DFT results

niobium trisulfide (NbS₃) (space group P1̄, no. 2), spin-restricted by GGA-PBE → crystal density 3.58 g/cm3, energy of cohesion 4.84 eV per atom; vs experimental value: NbS3 (distorted ZrSe3 type, P-1): density 4.143 g/cm³